DFT results

DFT (r2SCAN) run on PrRu2Ge2 (I4/mmm) finished: 11 component of the elastic stiffness tensor in Voigt notation = 235 GPa, 12 component of the elastic stiffness tensor in Voigt notation = 103 GPa, 13 component of the elastic stiffness tensor in Voigt notation = 83.6 GPa, 33 component of the elastic stiffness tensor in Voigt notation = 187 GPa, 44 component of the elastic stiffness tensor in Voigt notation = 67.5 GPa, 66 component of the elastic stiffness tensor in Voigt notation = 92.7 GPa
r2SCAN+rVV10 run on NaNbCl6 (P21/c) finished: 11 component of the elastic stiffness tensor in Voigt notation = 23.0 GPa, 12 component of the elastic stiffness tensor in Voigt notation = 9.0 GPa, 13 component of the elastic stiffness tensor in Voigt notation = 9.8 GPa, 22 component of the elastic stiffness tensor in Voigt notation = 27.3 GPa, 23 component of the elastic stiffness tensor in Voigt notation = 10.4 GPa, 33 component of the elastic stiffness tensor in Voigt notation = 22.8 GPa